crystal  symmetry  case  experimental value  method  remark  result
Y2InN  R-3m  P(N) defect, 1/7 substitution  -  rev-vdW-DF2  -  density of states within about 0.4 eV of the Fermi level 0.549 states/eV per atom
Nb2Cr3Si  P63/mmc  Ge(Si) defect, 1/6 substitution  -  HSE06  -  density of states within about 0.4 eV of the Fermi level 0.322 states/eV per atom
Au4InSn2  Pbam  Zn(In) defect, 1/4 substitution  -  HSE06  doubtful: it relaxed to a cell whose proportions differ from the given one's by over 8%  density of states within about 0.4 eV of the Fermi level 0.270 states/eV per atom
MgPt5P  P4/mmm  Ag(Mg) defect, 1/4 substitution  -  r2SCAN  -  density of states within about 0.4 eV of the Fermi level 0.472 states/eV per atom
BaNiRuGe2  I-4m2  -  -  HSEsol  -  density of states within about 0.4 eV of the Fermi level 0.244 states/eV per atom
Ir3Rh15Al16Ga2  C2/m  close pair  -  r²SCAN+SOC  -  density of states within about 0.4 eV of the Fermi level 0.331 states/eV per atom
MoIr2Rh  Cmcm  Ni(Rh) defect, 1/8 substitution  -  HSE06  -  density of states within about 0.4 eV of the Fermi level 0.540 states/eV per atom
LaTa2N4  Cmcm  -  -  HSE03  -  density of states within about 0.4 eV of the Fermi level 0.148 states/eV per atom
TiNbCo6  Fm-3m  Hf substituting for Ti, 1 in 4  -  rev-vdW-DF2  -  density of states within about 0.4 eV of the Fermi level 1.218 states/eV per atom
UPS  P4/nmm  -  ordered moment 1.6 μB (ZrSiS type, for U)  r2SCAN  -  density of states within about 0.4 eV of the Fermi level 0.894 states/eV per atom; spin polarisation near the Fermi level 73.69 %; largest spin moment on one atom 2.207 μB
Mo2CSi  P-6m2  neutral V(Si) defect, simulation box of 36 atoms  -  PBEsol  -  density of states within about 0.4 eV of the Fermi level 0.557 states/eV per atom
TaWS4  R3m  Bi(S) defect (site 4 of 4), 1/16 substitution  -  mBEEF  -  density of states within about 0.4 eV of the Fermi level 0.266 states/eV per atom
Pd6AuZn  P4/mmm  neutral V(Pd) defect (next to 2 Au, 8 Pd and 2 Zn), simulation box of 32 atoms  -  PBEsol  -  density of states within about 0.4 eV of the Fermi level 0.934 states/eV per atom
Sr5Ca  P-62m  -  -  r2SCAN  -  density of states within about 0.4 eV of the Fermi level 1.486 states/eV per atom; shear modulus (Hill average) 6.80 GPa; Young's modulus (Hill average) 17.31 GPa; elastic constant C11 21.91 GPa; elastic constant C12 10.87 GPa; elastic constant C13 4.36 GPa
HfMoCr4  F-43m  Zr(Hf) defect, 1/4 substitution  -  optB86b-vdW  -  density of states within about 0.4 eV of the Fermi level 1.127 states/eV per atom
BaCaLa2Rh  P2/m  -  -  HISS  -  density of states within about 0.4 eV of the Fermi level 0.750 states/eV per atom